Simulation summary

HSE06 gives a substitutional Mg impurity paired with a lattice vacancy in cubic C (carbon) (Fd3̄m) (charge -2, spin 1, about D3d symmetry, nucleus: C with 4 C at 1.50 to 1.55 Å, 1.5 Å from the atom with the most spin, mean of 6 alike) an isotropic ¹³C hyperfine coupling a of -5.07 MHz, an axial ¹³C hyperfine coupling b (A∥ = a + 2b) of 0.40 MHz, a net spin on the atom (in its Voronoi cell) of -0.003 electrons, a net s spin on the atom (in its PAW sphere) of -0.002 electrons and a net p spin on the atom (in its PAW sphere) of -0.006 electrons.

DD-PBE0 on HSE06 geometries predicts that a substitutional As impurity at the Si site paired with a substitutional Mg impurity at the Si site in 4H-silicon carbide (4H polytype, charge +1, spin 1, on the hexagonal site of Si and the quasi-cubic site of Si, about Cs symmetry, nucleus: C with 4 Si at 1.88 to 1.89 Å, 2.88 Å from the atom with the most spin, mean of 2 alike) has an isotropic ¹³C hyperfine coupling a of 6.63 MHz, an axial ¹³C hyperfine coupling b (A∥ = a + 2b) of 3.37 MHz and a net spin on the atom (in its Voronoi cell) of 0.061 electrons.